DFT results

formula	space group	case	method	distance between the Ru-Ru neighbours that the load stretches most (at 0% tensile strain) [Å]	distance between the Ru-Ru neighbours that the load stretches most (at 1% tensile strain) [Å]	distance between the Ru-Ru neighbours that the load stretches most (at 2.5% tensile strain) [Å]	distance between the Ru-Ru neighbours that the load stretches most (at 5% tensile strain) [Å]
Ru	P63/mmc	in tension along [2-1-13], other stresses relaxed	DFT-r2SCAN	2.641	2.664	2.700	2.761